DFT results

| crystal | space group | system | theory | remark | result | measured |
|---|---|---|---|---|---|---|
| Ba₁₆GdSc₁₅O₄₀ | P1, No. 1 | - | DFT-HSE06 | - | theoretical bandgap 4.11 eV | - |
| Sr₃Ca₂Pb₃ | P6₃/mcm, No. 193 | - | DFT-r2SCAN | - | formation energy per atom -0.67 eV per atom | - |
| ordered In₃AsSe₂.₅S₀.₅ | P1, No. 1 | - | r2SCAN+rVV10 | - | bulk modulus K 33 GPa | - |
| RuAsSe | P2₁/c, No. 14 | - | r2SCAN+rVV10 | - | density 8.06 g/cm³; signed distance to the hull of all other phases (positive above) 58 meV/atom; cohesive energy per atom 4.64 eV per atom | density = 8.11 g/cm³ (arsenopyrite type, 298 K, X-ray density) |
| LuSiO₂(BO₃) | P2₁/c, No. 14 | - | DFT-r2SCAN | - | mean atomic volume 11.6 Å³/atom | - |
| LiCr₄N₅ | C2/m, No. 12 | - | DFT-r2SCAN | - | formation energy per atom -0.76 eV per atom | - |
| PbZn₂O₄ | Cmmm, No. 65 | - | DFT-r2SCAN | - | net magnetization 0.00 Bohr magnetons per atom | - |
| LuMg₂ | P4/nmm, No. 129 | - | DFT-r2SCAN | - | bulk modulus K 44 GPa | - |
| Ni7Si | P4/mmm | - | DFT-r2SCAN | the magnetic order is undecided | net magnetization 0.43 Bohr magnetons per atom | - |
| Ba₃Bi₄O₁₂ | Im3̄m, No. 229 | - | DFT-r2SCAN | - | formation energy per atom -1.74 eV per atom | - |
| ZnAl | R3̄m, No. 166 | - | r2SCAN, for its lowest face | - | surface energy 0.72 J m⁻²; electron work function 4.10 eV | - |
| KW₂O₄F₅ | P2/c, No. 13 | - | G0W0 from r2SCAN | - | theoretical smallest vertical QP gap minus fundamental QP gap (G₀W₀ without e–h interaction) 1.03 eV | - |
| ScGa₃Al₂ | P3̄m1, No. 164 | - | DFT-r2SCAN | - | mean atomic volume 16.9 Å³/atom | - |
| Y₁₂ScMg₄₅ | R3m, No. 160 | Hᵢ defect | DFT-r2SCAN | - | E_b of one added H atom 0.85 eV; excess volume of the cell with one added H atom over the pristine cell 0.2 Å^3; change in the cell's net magnetic moment due to a single hydrogen interstitial -0.06 Bohr magnetons | - |
| AlMoO5 | C2/c | - | r2SCAN+U | - | bulk modulus K 49 GPa | - |
| Mg₃CuAu₉Zn₇ | Pmmm, No. 47 | (115) surface plane | the study of adsorption in HSE06 (starting from r2SCAN's structures) | - | hydrogen adsorption energy calculated with the HSE06 hybrid functional 0.02 eV; CO adsorption energy (HSE06) -0.38 eV; atomic hydrogen adsorption energy minus CO adsorption energy with the HSE06 hybrid functional 0.40 eV | - |